Calculated properties

Rh4Sc5Sn in P4/mmm, #123 / hybrid DFT (HSE06) (remark: doubtful: it includes the strain energy of another functional's geometry) / energy of formation -1.12 eV/atom
CoMnRuV in F-43m, #216, (110) face, 8.2 Å film / DFT-LDA (remark: doubtful) / net moment 0.99 μB/atom
BRh2Zn in Cmcm, #63, (110) face, 13.9 Å film / optPBE-vdW / calculated band gap 0.00 eV
GaRu4Y4 in C2/m, #12 / DFT (PBEsol) / density of states within about 0.4 eV of the Fermi level 0.838 states/eV per atom
HgS2Tl4 in P-1, #2, (100) face, 3.9 Å film / hybrid DFT (HSE06) / calculated band gap 2.01 eV
Ge2PdSrZn in I-4m2, #119 / MACE-MPA-0 (machine-learned potential) / energy of formation -0.56 eV/atom
Sn2Te3 in R-3m, #166, atomically thin sheet, 1 layer / r2SCAN+rVV10 / calculated band gap 0.00 eV
AgAl8CuRh2 in P-1, #2, neutral Cu-on-Al antisite (site 2 of 4), 24-atom cell, from the pure elements / hybrid DFT (HSE06) (remark: doubtful: it includes the strain energy of another functional's geometry) / defect formation energy -0.36 eV
P2S6Ti in R3, #146, neutral vacant S site (site 1 of 2), 36-atom cell, from the pure elements / MACE-MPA-0 (machine-learned potential) (remark: doubtful: it includes the strain energy of another functional's geometry) / defect formation energy 0.99 eV
VTl2F4 in I4/mmm / hybrid DFT (HSE06) / largest spin moment on one atom 2.669 μB
Ti2In2N in R-3m, (11-20) surface, 10.9 Å film / SG4 / density of states within about 0.2 eV of the Fermi level 0.608 states/eV per atom
CuNi3 in C2/m, #12, Cd-for-Cu substitution, 1 in 9 / DFT (PBEsol) / substitution energy 0.63 eV